DFT results

(01-15)-oriented ordered Zr2W1.5Mo1.5Re surface (space group R-3m, No. 166)
functional: r2SCAN
surface formation energy: 3.07 J/m²

(110)-oriented pyrochlore Nd2Ti2O7 surface
functional: r2SCAN
surface formation energy: 1.13 J/m²

(100)-oriented LiBa2InTe3 surface (space group Cmce, No. 64)
functional: r2SCAN
surface formation energy: 0.23 J/m²

(001)-oriented ordered Ta1.5Nb0.5Ni surface (space group Fmm2, No. 42), non-spin-polarized
functional: r2SCAN
surface formation energy: 2.85 J/m²

LaTh3C4 (space group Cm), (001) surface
functional: r2SCAN+rVV10
surface formation energy: 0.78 J/m²

(001)-oriented defect pyrochlore CsTaTeO6 surface (space group Imma, No. 74)
functional: r2SCAN
remark: may be polar
surface formation energy: 1.26 J/m²

(112)-oriented CdZn(NH2)F3 surface (space group Cmc21, No. 36)
functional: r2SCAN
surface formation energy: 0.40 J/m²

(10-10)-oriented ordered Sc0.1Al0.9N surface (space group P3m1, No. 156)
functional: r2SCAN
remark: may be polar
surface formation energy: 2.44 J/m²

(001)-oriented orthorhombic NiSi surface (space group Pnma, No. 62), non-spin-polarized
functional: r2SCAN
surface formation energy: 1.91 J/m²

CuAlSi2N4 (space group I-4), (110) surface
functional: r2SCAN
surface formation energy: 3.17 J/m²

(001)-oriented Sr3Al2P4 surface (space group C2/c, No. 15)
functional: r2SCAN
surface formation energy: 0.74 J/m²

(01-13)-oriented Hf2Zr6N surface (space group P-3m1, No. 164)
functional: r2SCAN
surface formation energy: 1.77 J/m²

(10-13)-oriented TaMo3N6 surface (space group P63/mcm, No. 193)
functional: r2SCAN
surface formation energy: 2.01 J/m²

(0001)-oriented ZnB2O4 surface (space group R-3, No. 148)
functional: r2SCAN
surface formation energy: 0.59 J/m²

(2-1-12)-oriented Na2Sc6S9 surface (space group P-31m, No. 162)
functional: r2SCAN
surface formation energy: 0.53 J/m²

(100)-oriented Ti9Pt7N2 surface (space group Pm-3m, No. 221)
functional: PBEsol
surface formation energy: 2.11 J/m²

(10-10)-oriented Ta3VP4 surface (space group P63/mmc, No. 194)
functional: r2SCAN
surface formation energy: 2.33 J/m²

(105)-oriented BiCu2AsS4 surface (space group Pmn21, No. 31)
functional: r2SCAN+D4
surface formation energy: 0.42 J/m²

Ca4Zn2As2Te3 (space group P-3m1), (01-13) surface
functional: r2SCAN+rVV10
surface formation energy: 0.46 J/m²

Sc2Si3 (space group Cmcm), (010) surface
functional: r2SCAN
surface formation energy: 0.82 J/m²

(110)-oriented Re2AlGe surface (space group P4mm, No. 99)
functional: r2SCAN
surface formation energy: 1.75 J/m²

(213)-oriented BeSnP2 surface (space group I-42d, No. 122)
functional: r2SCAN
remark: may be polar
surface formation energy: 1.09 J/m²

(0001)-oriented NiWN2 surface (space group P63/mmc, No. 194)
functional: r2SCAN
surface formation energy: 2.38 J/m²

(111)-oriented full-Heusler Fe2TiGe surface, non-spin-polarized
functional: r2SCAN
remark: may be polar
surface formation energy: 3.20 J/m²

(111)-oriented Pd5Cu2Ga surface (space group P4/mmm, No. 123)
functional: r2SCAN
surface formation energy: 1.64 J/m²

Co3ZnN (space group Pm-3m), (100) surface
functional: r2SCAN
surface formation energy: 1.82 J/m²

(0001)-oriented Hf3Ta2Si3N surface (space group P63/mcm, No. 193)
functional: r2SCAN
surface formation energy: 2.50 J/m²

(111)-oriented Pb2Ru2O7 surface (space group Fd-3m, No. 227)
functional: r2SCAN
surface formation energy: 0.80 J/m²

SmTc2Ge2 (space group I4/mmm), (103) surface
functional: r2SCAN
surface formation energy: 1.31 J/m²

orthorhombic CuGeO3 (space group Pmma), (001) surface
functional: r2SCAN+U
surface formation energy: 0.21 J/m²

(100)-oriented KNa2Sb surface (space group Fm-3m, No. 225)
functional: r2SCAN+rVV10
surface formation energy: 0.52 J/m²

(11-1)-oriented OsSi2 surface (space group C2/m, No. 12)
functional: r2SCAN
surface formation energy: 1.93 J/m²